{"compound": "BN", "space_group": "F-43m", "system": "Mn on B's site, charge +1, spin 1/2, about D2d symmetry, nucleus: B with 4 N at 1.54 to 1.57 Å, 2.61 Å from the atom with the most spin, mean of 4 alike", "method": "HSE06", "remark": "in a test radical the isotropic part was over 25% off the all-electron value", "principal ¹¹B hyperfine coupling constant of smallest magnitude [MHz]": 11.0, "intermediate-magnitude principal value of the ¹¹B hyperfine tensor [MHz]": 11.5, "largest-magnitude principal value of the ¹¹B hyperfine tensor [MHz]": 17.4, "core contribution to A_iso(¹¹B) [MHz]": -1.02}